Relaxed structures from a DFT study of SiH2OCH3 adsorbed on Si-terminated HfSi(210) (axes b < c < a)

They can include metastable forms and reference structures, such as a clean host or a free molecule. Learned potentials proposed many of the starting structures, and made any amorphous part.

A slab (CH5Hf24OSi25), relaxed in rev-vdW-DF2 with the first 20 atoms held:
56
Lattice="11.48 0 0 -4.7718 9.3161 0 0 0 22.5" pbc="T T F"
Si 0.788 1.233 6
Si 4.815 4.577 6
Si -1.598 5.891 6
Si 2.429 9.235 6
Hf 9.566 1.217 6.156
Hf 3.223 2.393 6.156
Hf 7.18 5.875 6.156
Hf 0.837 7.051 6.156
Hf 6.514 2.595 6.669
Hf 0.172 3.771 6.669
Hf 4.129 7.253 6.669
Hf -2.214 8.428 6.669
Si 4.923 0.411 6.825
Si 8.95 3.754 6.825
Si 2.537 5.069 6.825
Si 6.564 8.412 6.825
Si 2.329 3.303 8.543
Si 7.395 4.618 8.543
Si -0.057 7.961 8.543
Si 5.009 9.276 8.543
Hf 4.693 4.604 8.749
Hf -1.622 5.757 8.732
Hf 2.304 9.267 8.747
Hf 0.73 1.117 8.783
Hf 4.027 1.348 9.243
Hf 1.646 5.991 9.24
Hf 6.78 7.149 9.217
Si 6.451 2.516 9.347
Hf 9.19 2.49 9.258
Si 0.086 3.772 9.433
Si 4.063 7.176 9.351
Si -2.314 8.443 9.366
Si -2.606 6.696 11.093
Hf 2.267 3.315 11.205
Hf 7.362 4.492 11.167
Hf -0.133 7.983 11.163
Hf 5.012 9.172 11.189
Si 4.962 3.311 11.343
Si 2.588 7.968 11.341
Si -0.114 2.068 11.41
Hf 6.755 1.232 11.616
Hf 4.36 5.879 11.607
Hf -3.124 9.311 11.784
Hf -0.843 4.845 11.865
Si 1.665 5.824 12.028
Si 6.65 7.146 12.036
Si 4.032 1.201 12.067
Si 9.057 2.521 12.074
Si -1.201 7.604 13.526
H -2.672 8.27 13.64
O -1.463 5.865 13.795
H 8.122 5.46 14.575
C -2.298 5.362 14.861
H -0.754 7.986 14.914
H -2.057 4.303 15.025
H -2.099 5.94 15.775

A slab (CH5Hf24OSi25), relaxed in rev-vdW-DF2 with the first 20 atoms held:
56
Lattice="11.48 0 0 -4.7718 9.3161 0 0 0 22.5" pbc="T T F"
Si 0.788 1.233 6
Si 4.815 4.577 6
Si -1.598 5.891 6
Si 2.429 9.235 6
Hf 9.566 1.217 6.156
Hf 3.223 2.393 6.156
Hf 7.18 5.875 6.156
Hf 0.837 7.051 6.156
Hf 6.514 2.595 6.669
Hf 0.172 3.771 6.669
Hf 4.129 7.253 6.669
Hf -2.214 8.428 6.669
Si 4.923 0.411 6.825
Si 8.95 3.754 6.825
Si 2.537 5.069 6.825
Si 6.564 8.412 6.825
Si 2.329 3.303 8.543
Si 7.395 4.618 8.543
Si -0.057 7.961 8.543
Si 5.009 9.276 8.543
Hf -1.639 5.756 8.749
Hf 0.743 1.098 8.762
Hf 4.688 4.612 8.755
Hf 2.296 9.268 8.762
Hf 4.028 1.341 9.244
Hf 9.179 2.486 9.248
Hf 6.795 7.147 9.247
Hf 1.627 5.995 9.263
Si 4.059 7.179 9.349
Si -2.3 8.41 9.349
Si 6.452 2.522 9.352
Si 0.077 3.747 9.37
Hf 2.246 3.267 11.175
Hf 7.381 4.514 11.18
Hf -0.152 8.016 11.23
Hf 4.991 9.174 11.189
Si 4.959 3.32 11.339
Si -2.536 6.714 11.267
Si 2.592 7.984 11.341
Si -0.155 2.06 11.351
Hf 1.6 0.086 11.619
Hf 6.738 1.239 11.619
Hf 4.429 5.913 11.607
Hf -0.815 4.708 11.741
Si 1.755 5.754 12.014
Si 3.986 1.217 12.064
Si 9.024 2.52 12.068
Si 6.692 7.208 12.073
H -0.512 7.973 13.285
Si 0.378 6.717 13.63
O -0.747 5.42 13.879
H -2.547 6.268 14.534
C -1.822 5.499 14.846
H -2.315 4.519 14.873
H 0.903 7.036 14.995
H -1.398 5.742 15.831

A slab (CH5Hf24OSi25), relaxed in rev-vdW-DF2 with the first 20 atoms held:
56
Lattice="11.48 0 0 -4.7718 9.3161 0 0 0 22.5" pbc="T T F"
Si 0.788 1.233 6
Si 4.815 4.577 6
Si -1.598 5.891 6
Si 2.429 9.235 6
Hf 9.566 1.217 6.156
Hf 3.223 2.393 6.156
Hf 7.18 5.875 6.156
Hf 0.837 7.051 6.156
Hf 6.514 2.595 6.669
Hf 0.172 3.771 6.669
Hf 4.129 7.253 6.669
Hf -2.214 8.428 6.669
Si 4.923 0.411 6.825
Si 8.95 3.754 6.825
Si 2.537 5.069 6.825
Si 6.564 8.412 6.825
Si 2.329 3.303 8.543
Si 7.395 4.618 8.543
Si -0.057 7.961 8.543
Si 5.009 9.276 8.543
Hf 0.751 1.105 8.745
Hf 2.308 9.264 8.747
Hf 4.685 4.609 8.753
Hf -1.652 5.771 8.777
Hf 4.03 1.335 9.236
Hf 9.172 2.489 9.23
Hf 1.641 6.004 9.239
Si 6.452 2.522 9.348
Si 0.082 3.768 9.35
Hf 6.795 7.149 9.251
Si 4.063 7.176 9.354
Si -2.306 8.424 9.406
Si -0.208 2.065 11.193
Hf 2.225 3.299 11.216
Hf 7.382 4.523 11.186
Hf -0.128 7.965 11.186
Hf 4.976 9.168 11.177
Si 2.566 7.963 11.348
Si 4.965 3.309 11.353
Si -2.53 6.742 11.382
Hf 6.769 1.232 11.606
Hf 4.351 5.884 11.621
Hf -0.788 4.736 11.653
Hf 1.58 0.155 11.828
Si 4.094 1.151 11.997
Si 6.646 7.177 12.05
Si 9.055 2.533 12.067
Si 1.618 5.831 12.065
Si 1.58 2.522 13.762
O 1.348 0.744 13.88
H 0.27 2.947 14.394
H 2.596 2.72 14.861
C 0.77 0.132 15.05
H -3.898 8.36 14.957
H 11.185 0.401 15.116
H 1.306 0.491 15.94

A slab (CH5Hf24OSi25), relaxed in rev-vdW-DF2 with the first 20 atoms held:
56
Lattice="11.48 0 0 -4.7718 9.3161 0 0 0 22.5" pbc="T T F"
Si 0.788 1.233 6
Si 4.815 4.577 6
Si -1.598 5.891 6
Si 2.429 9.235 6
Hf 9.566 1.217 6.156
Hf 3.223 2.393 6.156
Hf 7.18 5.875 6.156
Hf 0.837 7.051 6.156
Hf 6.514 2.595 6.669
Hf 0.172 3.771 6.669
Hf 4.129 7.253 6.669
Hf -2.214 8.428 6.669
Si 4.923 0.411 6.825
Si 8.95 3.754 6.825
Si 2.537 5.069 6.825
Si 6.564 8.412 6.825
Si 2.329 3.303 8.543
Si 7.395 4.618 8.543
Si -0.057 7.961 8.543
Si 5.009 9.276 8.543
Hf 0.738 1.108 8.766
Hf 4.688 4.614 8.752
Hf -1.645 5.76 8.756
Hf 2.299 9.273 8.757
Hf 4.023 1.335 9.24
Hf 1.637 5.99 9.245
Hf 6.794 7.143 9.242
Hf 9.18 2.505 9.259
Si 4.063 7.181 9.344
Si -2.307 8.415 9.342
Si 6.444 2.522 9.355
Si 0.081 3.759 9.37
Hf 2.245 3.338 11.185
Hf 7.355 4.514 11.239
Hf -0.146 7.992 11.178
Hf 5.007 9.142 11.18
Si -0.103 2.066 11.337
Si 4.932 3.311 11.334
Si -2.536 6.739 11.284
Si 2.571 7.976 11.341
Hf 1.592 0.067 11.625
Hf 6.684 1.216 11.617
Hf 4.356 5.9 11.616
Hf -0.784 4.751 11.736
Si 9.047 2.368 11.985
Si 6.656 7.21 12.042
Si 3.974 1.183 12.073
Si 1.628 5.855 12.062
H 7.418 4.806 13.316
Si 8.617 3.855 13.659
O -1.433 4.809 13.894
H -1.989 6.71 14.565
C -1.325 5.881 14.858
H -0.283 6.225 14.854
H 8.295 3.377 15.039
H -1.6 5.5 15.852

A slab (CH5Hf24OSi25), relaxed in rev-vdW-DF2 with the first 20 atoms held:
56
Lattice="11.48 0 0 -4.7718 9.3161 0 0 0 22.5" pbc="T T F"
Si 0.788 1.233 6
Si 4.815 4.577 6
Si -1.598 5.891 6
Si 2.429 9.235 6
Hf 9.566 1.217 6.156
Hf 3.223 2.393 6.156
Hf 7.18 5.875 6.156
Hf 0.837 7.051 6.156
Hf 6.514 2.595 6.669
Hf 0.172 3.771 6.669
Hf 4.129 7.253 6.669
Hf -2.214 8.428 6.669
Si 4.923 0.411 6.825
Si 8.95 3.754 6.825
Si 2.537 5.069 6.825
Si 6.564 8.412 6.825
Si 2.329 3.303 8.543
Si 7.395 4.618 8.543
Si -0.057 7.961 8.543
Si 5.009 9.276 8.543
Hf 2.309 9.295 8.735
Hf 0.734 1.116 8.757
Hf 4.689 4.606 8.771
Hf -1.65 5.777 8.752
Hf 1.638 5.986 9.205
Hf 6.8 7.133 9.239
Hf 4.036 1.351 9.252
Hf 9.177 2.492 9.251
Si 0.067 3.762 9.345
Si -2.316 8.431 9.344
Si 6.465 2.53 9.426
Si 4.084 7.164 9.383
Si 2.503 7.951 11.112
Hf 2.243 3.374 11.181
Hf 7.368 4.574 11.201
Hf -0.169 8.022 11.174
Hf 4.98 9.214 11.166
Si -2.532 6.762 11.334
Si -0.143 2.107 11.363
Si 4.961 3.37 11.408
Hf 1.6 0.117 11.623
Hf -0.813 4.766 11.603
Hf 6.809 1.167 11.801
Hf 4.308 6.012 11.841
Si 9.046 2.621 12.044
Si 1.541 5.878 11.995
Si 6.695 7.244 12.036
Si 3.993 1.232 12.079
H 7.183 0.081 13.647
Si 3.935 8.843 13.552
O 3.864 7.096 13.836
H 2.196 6.453 14.922
H 4.337 9.294 14.933
C 3.291 6.514 15.025
H 3.703 5.503 15.154
H 3.558 7.133 15.894
